When Ho3TaO7 [C2221] is calculated with DFT-r2SCAN, the position of the strongest infrared absorption band is 292 1/cm, the IR intensity of the most intense mode is 1719 km/mol, the IR intensity summed over all modes is 11407 km/mol and the highest polar longitudinal optical phonon frequency is 899 1/cm.
When ZrTeS2 [P2_1/m] (at 300 K) is calculated with r2SCAN+rVV10, the lattice component of thermal conductivity (κ_l) is 6.4 W/(m·K), the isotopically pure κ_ph is 6.6 W/(m·K), the lattice thermal conductivity κ_L for 100 nm grains is 4.0 W/(m·K), the lattice thermal diffusivity α_L is 4.0 mm²/s, the volumetric specific heat at constant volume is 1.63 MJ/(m³ K) and the heat-capacity-weighted anharmonic linewidth (% of frequency) is 1.5.
We ran DFT-r2SCAN on ordered PbZr0.6Ti0.4O3 [R3m] (remark: signs depend on the cell's orientation) and found that its NLO coefficient d33 is -12.5 pm/V, its NLO coefficient d22 is 6.58 pm/V and its NLO coefficient d31 is -2.87 pm/V.
We ran r2SCAN+rVV10 on RbBeI3 [C2/m] and found that its highest phonon frequency ω_max is 495 1/cm, its highest zone-center longitudinal optical phonon frequency is 495 1/cm, its first moment of the normalized phonon density of states is 135 1/cm, its Debye characteristic temperature from the first moment of the phonon spectrum is 259 K, its maximum phonon gap width Δω_max is 168 1/cm and its zero-point energy (ZPE) is 25.1 meV per atom.
We ran r2SCAN+rVV10 on Y2Bi4S9 [P-3c1] and found that its vibrational Helmholtz energy A_vib at 50 K is 29 meV per atom, its vibrational Helmholtz energy A_vib at 100 K is 24 meV per atom, its vibrational Helmholtz energy A_vib at 200 K is 1 meV per atom, its vibrational Helmholtz energy A_vib at 298 K is -31 meV per atom, its vibrational Helmholtz energy A_vib at 600 K is -175 meV per atom and its vibrational Helmholtz energy A_vib at 1000 K is -426 meV per atom.
When K2UF6 [P-62m] is calculated with r2SCAN+U, the mean on-site force constant Φ_ii of K is 50 N/m, the mean on-site force constant Φ_ii of U is 371 N/m and the mean on-site force constant Φ_ii of F is 89 N/m.
When NiCr5S8 [P2/m] is calculated with DFT-r2SCAN (remark: without LO-TO splitting), the highest Γ-point phonon frequency is 368 1/cm.
We ran DFT-r2SCAN on Lu2Ti2O7 [C2/m] and found that its E_form is -3.60 eV per atom.
We ran DFT-r2SCAN on γ-TiAl and found that its Raman scattering efficiency of the most intense mode is 0 ×10⁻⁹ per cm per sr and its spectrally integrated Raman efficiency (all bands) is 0 ×10⁻⁹ per cm per sr.
We ran PBEsol+U on Ruddlesden-Popper Sr3Fe2O6 [I4/mmm] and found that its static relative permittivity is 19.7.
When MoSiP3O11 [R-3c] is calculated with DFT-HSE06, the high-frequency dielectric constant ε_∞ is 2.64, the index of refraction (n) is 1.62, the Δn is 0.010, the sub-bandgap reflectance is 0.057 and the electronic dipole polarizability is 17.5 Å³ per formula unit.
When CsAgH2 [I-42d] is calculated with DFT-r2SCAN, the mean on-site force constant Φ_ii of Cs is 33 N/m, the mean on-site force constant Φ_ii of Ag is 68 N/m and the mean on-site force constant Φ_ii of H is 43 N/m.